Computed values

When Ag4CrSnO6 (P6322) is calculated with PBE+U, the total magnetic moment per atom is 0.17 μB per atom.
When Cr2 F1 H1 (P-4m2, No. 115) is calculated with PBE (remark: not the ground state), the total magnetic moment per atom is 1.39 μB per atom.
We ran LDA+U on Sb2RuFeO6 (R3) and found that its total magnetic moment per atom is 0.40 μB per atom.
When Ni (Fm-3m, No. 225) (+2.25% shear, axes [110] and [001]) is calculated with PBE, the total magnetic moment per atom is 0.62 μB per atom. In experiments on unstrained Ni (Fm-3m), the saturation moment per atom is 0.6 μB (bulk).
When Fe1 Mn1 Ni1 Pt1 (Pmmm, No. 47) (under uniaxial strain of -1.5% in the [100] direction) is calculated with LDA, the total magnetic moment per atom is 1.72 μB per atom.
We ran PBE on V3Al9Ge (P63/mmc) and found that its total magnetic moment per atom is 0.00 μB per atom.
We ran PBE+U on Ca2 Mn1 O6 Os1 (I4/m, No. 87) and found that its total magnetic moment per atom is 0.30 μB per atom.
When CrCo2Ge Heusler alloy (under 8 GPa pressure) is calculated with LDA, the total magnetic moment per atom is 0.99 μB per atom.
We ran LDA on AuFeTe2 (P-6m2) (at 2 GPa) and found that its total magnetic moment per atom is 0.73 μB per atom.
When Co3 Fe1 (C2/m, No. 12) is calculated with LDA, the total magnetic moment per atom is 1.77 μB per atom.
We ran rSCAN on Fe1 H1 O2 (P-1, No. 2) and found that its total magnetic moment per atom is 0.00 μB per atom.
When Ba2 Hf1 O6 Ru1 (P4/mmm, No. 123) (biaxially strained by -0.8% in the (001) plane) is calculated with r²SCAN (remark: not the ground state), the total magnetic moment per atom is 0.20 μB per atom.